DFT results

Crystal & Case & Theory & Remark & Thermochemical threshold E$_{th}$(0 K) [eV] \\
\hline
the gas-phase dissociative ionization e⁻ + Ge(SH) → Ge⁺ + SH + 2 e⁻ & - & PBE0-D3(BJ)//ωB97X-D3(BJ) & not checked against measurements & 11.21 \\
the gas-phase dissociative ionization e⁻ + SnMe3(Me-amd) → SnMe3 + Me-amd⁺ (rearranged) + 2 e⁻ & Me-amd: N,N'-dimethylacetamidinato & r2SCAN-D4//ωB97X-D3(BJ) & not checked against measurements & 11.13 \\
gas-phase ion-pair formation e⁻ + HfCp2(NH2)2 → HfCp(NH2)2⁺ + Cp⁻ + e⁻ & - & r2SCAN-D4//ωB97X-D3(BJ) & not checked against measurements & 7.65 \\
gas-phase dissociative electron attachment e⁻ + SiMe2(NHSiMe3) → SiMe(NHSiMe3) + CH3⁻ & - & PBE0-D3(BJ)//ωB97X-D3(BJ) & not checked against measurements & 2.35 \\
gas-phase dissociative electron attachment e⁻ + InH2Ph → InH2 + Ph⁻ & - & PBE0-D3(BJ)//ωB97X-D3(BJ) & not checked against measurements & 2.15 \\
the gas-phase dissociative ionization e⁻ + Htfac → CF3C(OH)CHC(O)CH2 + H⁺ + 2 e⁻ & parent molecule: trifluoroacetylacetone (enol) & B2GP-PLYP-D3(BJ)//ωB97X-D3(BJ) & this method's mean absolute error is over its lab check's limit & 17.59 \\
gas-phase dissociative electron attachment e⁻ + ReMe4 → ReMe3 + CH3⁻ & - & PBE0-D3(BJ)//ωB97X-D3(BJ) & not checked against measurements & 2.81 \\
gas-phase dissociative ionization e⁻ + GaMe(tBu) → Ga(tBu) + CH3⁺ + 2 e⁻ & - & PBE0-D3(BJ)//ωB97X-D3(BJ) & not checked against measurements & 11.50 \\